With r²SCAN+rVV10, we obtain for C15H10CdO6 in No. 13 a mean atomic volume of 10 A^3/atom.
Calculations on Ag7Ge in No. 225 with r2SCAN meta-GGA yield a mean atomic volume of 17 A^3/atom.